Computed values

Compound; Symmetry; Case; Theory; Remark; Result
Mn2Fe2Al2Si5; P-4c2; -; DFT-r2SCAN; -; atomic volume 12.0 Å3/atom
LaCoTeO6; P312; -; DFT-r2SCAN; -; magnetic moment 0.00 μ_B/atom
Ba2BiH2; I4/mmm; -; DFT-PBEsol; -; magnetic moment 0.00 μ_B/atom
ordered In0.2Ga0.8S; Pnnm; -; r²SCAN+rVV10; -; "G-modulus 21 GPa; elastic modulus 52 GPa"
SrCu3Sn4O12; Im-3; -; r²SCAN+U; -; magnetic moment 0.15 μ_B/atom
Zr2V3Ni; R-3m; -; DFT-r2SCAN; the magnetic order is undecided; magnetic moment 0.00 μ_B/atom
LiW3O5N; Cmc21; -; r²SCAN+U; -; magnetic moment 0.00 μ_B/atom
CaCuB3As; I4/mmm; -; DFT-r2SCAN; -; E_form -0.50 eV atom⁻¹
Mg4Pt3H4; I4/mmm; -; DFT-r2SCAN; -; "crystal density 8.61 g/cm3; formation energy ΔEcp relative to the most competing phases 34 meV atom⁻¹; atomization energy per atom 3.60 eV atom⁻¹; Fermi-level density of states 0.22 per eV per atom"
KCoMn2O6; P-31m; element: K; harmonic phonons (r²SCAN+U, with PBEsol+U's Born charges); -; "lowest ω_opt(Γ) (r2SCAN+U, < 0 if imaginary) 73 cm⁻¹; r2SCAN+U maximum zone-center phonon frequency without the nonanalytic correction 651 cm⁻¹; r2SCAN+U frequency of the lowest cell-doubling zone-boundary phonon (imaginary modes listed as negative) 27 cm⁻¹; r2SCAN+U most negative phonon frequency (0 if no imaginary modes) 0 cm⁻¹; highest r2SCAN+U phonon frequency 691 cm⁻¹; average vibrational frequency from r2SCAN with a Hubbard U correction 417 cm⁻¹"
Ba3Ag8; P-6m2; -; r²SCAN+rVV10; -; "frequency of the lowest Γ-point optical mode 28 cm⁻¹; maximum phonon frequency ω_max at the Gamma point (no NAC) 148 cm⁻¹"
Mg3NiSi2O8; R-3m; -; r²SCAN+U; -; "largest local moment 1.69 μ_B; saturation magnetization 0.00 T; energy change from FM to the most stable non-FM ordering -8 meV per magnetic atom"
Rb2HfO3; Cmc2_1; -; DFT-r2SCAN; -; magnetic moment 0.00 μ_B/atom
K2AgAlSb2; Ibam; -; DFT-r2SCAN; -; magnetic moment 0.00 μ_B/atom
Mn2TiO6; P4_2/mnm; -; r²SCAN+U; -; magnetic moment 0.00 μ_B/atom
CaPr2ErZn2; P4/mmm; -; DFT-r2SCAN; -; "crystal density 5.96 g/cm3; formation energy ΔEcp relative to the most competing phases 19 meV atom⁻¹; Fermi-level density of states 0.73 per eV per atom"
NiAl9; P4/mmm; (105) surface, no spin; DFT-r2SCAN; -; γ_surf 1.02 J/m^2
Pd2Pt; P-3m1; (01-11) face; r²SCAN+rVV10; -; γ_surf 1.99 J/m^2
Mg2TiN2; P-3m1; -; r²SCAN+rVV10; -; E_form -1.23 eV atom⁻¹
LiSc2O3; Cmmm; -; anisotropic Eliashberg theory in r²SCAN; -; anisotropic Migdal–Eliashberg critical temperature Tc (r²SCAN, SOC-corrected where applicable) 4.8 K
Ca3B7C11; Amm2; -; DFT-r2SCAN; -; magnetic moment 0.00 μ_B/atom
CuCrSnS3; Pnma; -; r²SCAN+rVV10; -; atomic volume 18.7 Å3/atom
Ca2YC6; C2/m; -; r²SCAN, from the optical spectrum; -; free-carrier plasma energy 3.61 eV
(ClO2)PF6; C2/c; -; r²SCAN+rVV10; -; atomic volume 12.6 Å3/atom